Computed values

Task: estimate the r2SCAN with HSE06 band edges result for a substitutional zirconium impurity at the praseodymium site (Zr(Pr)) in BaO7Pr2Sc2 (space group P42/mnm, no. 136).
Answer: 300 K emission peak width (FWHM) for capture of a VBM hole by the 0 charge state 0.68 eV

Task: estimate the r2SCAN with HSE06 band edges result for a substitutional praseodymium impurity at the cerium site (Pr(Ce)) in CeO4Si (space group I41/amd, no. 141) (remark: further charges may be stable).
Answer: luminescence band width at room temperature for capture of an electron by the defect with charge 0 0.55 eV

Q: What does r2SCAN with HSE06 band edges give for a substitutional lithium impurity at the magnesium site (Li(Mg)) in β-MgO4S (remark: further charges may be stable)?
A: The luminescence band width at room temperature for capture of an electron by the defect with charge 0 is 0.96 eV.

Task: estimate the r2SCAN+rVV10 with HSE06 band edges result for Ba vacancy in Ba3InSe4Br (space group I4/mcm) (site 8h at 0.15 0.65 0) (remark: further charges may be stable).
Answer: luminescence band width at room temperature for capture of an electron by the defect with charge -1 0.52 eV

Q: What does r2SCAN with HSE06 band edges give for O on As's site in chalcopyrite BeSnAs2 (space group I-42d)?
A: The 300 K emission peak width (FWHM) for capture of a VBM hole by the -2 charge state is 0.20 eV.

Q: What does r2SCAN with HSE06 band edges give for a substitutional lead impurity at the bismuth site (Pb(Bi)) in Bi12O20Sn (space group I23, no. 197)?
A: The luminescence band width at room temperature for capture of an electron by the defect with charge 0 is 0.55 eV.

Q: What does r2SCAN+rVV10 with HSE06 band edges give for a substitutional oxygen impurity at the antimony site (O(Sb)) in Al2GaSb3 (space group Cc, no. 9) (4a site at (0.12, 0.25, 0.88)) (remark: further charges may be stable)?
A: The luminescence band width at room temperature for capture of an electron by the defect with charge +1 is 0.33 eV.

Q: What does r2SCAN with HSE06 band edges give for a molybdenum interstitial defect (Mo(i)) in alpha-GaN (remark: further charges may be stable)?
A: The luminescence band width at room temperature for capture of an electron by the defect with charge +3 is 0.49 eV.

Task: estimate the r2SCAN with HSE06 band edges result for a substitutional manganese impurity at the platinum site (Mn(Pt)) in BaLa2O5Pt (space group P4/mbm, no. 127).
Answer: luminescence band width at room temperature for capture of an electron by the defect with charge +1 0.51 eV

Task: estimate the r2SCAN with HSE06 band edges result for a fluorine monovacancy (V(F)) in BaF4GeO (space group Pbcm, no. 57) (8e site (0.32, 0.58, 0.52)) (remark: further charges may be stable).
Answer: 300 K emission peak width (FWHM) for capture of a VBM hole by the -1 charge state 0.87 eV

Q: What does r2SCAN with HSE06 band edges give for a substitutional chlorine impurity at the oxygen site (Cl(O)) in FNaO4PY (space group C2/m, no. 12) (Wyck. 4i, x/a = 0.24, y/b = 0, z/c = 0.99)?
A: The 300 K emission peak width (FWHM) for capture of a VBM hole by the -1 charge state is 0.91 eV.

Task: estimate the r2SCAN with HSE06 band edges result for an oxygen monovacancy (V(O)) in O7PbTi3 (space group P21/m, no. 11) (2e site (0.83, 0.25, 0.94)) (remark: further charges may be stable).
Answer: 300 K emission peak width (FWHM) for capture of a VBM hole by the 0 charge state 0.47 eV

Task: estimate the r2SCAN with HSE06 band edges result for a silver interstitial (Ag(i)) in AgKO (space group I4/mmm, no. 139).
Answer: luminescence band width at room temperature for capture of an electron by the defect with charge +1 0.30 eV

Task: estimate the r2SCAN with HSE06 band edges result for a lanthanum-on-molybdenum antisite defect (La(Mo)) in La6MoO12 (space group R-3, no. 148) (remark: further charges may be stable).
Answer: luminescence band width at room temperature for capture of an electron by the defect with charge -2 0.54 eV

Q: What does r2SCAN with HSE06 band edges give for an oxygen interstitial (O(i)) in orthorhombic O12Sc2W3 (remark: further charges may be stable)?
A: The 300 K emission peak width (FWHM) for capture of a VBM hole by the -2 charge state is 0.68 eV.

Q: What does r2SCAN with HSE06 band edges give for a substitutional aluminum impurity at the hafnium site (Al(Hf)) in Cs2F6Hf (space group P-3m1, no. 164) (remark: further charges may be stable)?
A: The luminescence band width at room temperature for capture of an electron by the defect with charge 0 is 0.99 eV.